Calculated properties

formula & case & method & remark & C_Q(⁷¹Ga) [MHz] \\
\hline
In-Ga-Zn oxide (amorphous, 1:3:2 metal atomic ratio) & Ga atom (bonded to 4 O at 1.79 to 1.88 Å), pristine, quenched model 3 & LAK on r²SCAN geometries & such values missed their lab check; a learned potential made the glass; the sign means little, as η is near 1 & -16.0 \\
amorphous form of InGaZnO$_4$ & Ga atom (bonded to 4 O; 2.92 Å from the defect) at an O vacancy holding one H (charge +1; as H on metal; the missing O was bonded to 1 In, 1 Ga and 1 Zn; nearest metals Zn at 1.9 Å, Ga at 2.0 Å, In at 2.2 Å, Ga at 2.6 Å and Ga at 2.9 Å) & LAK on r²SCAN geometries & such values missed their lab check; a learned potential made the glass & -10.6 \\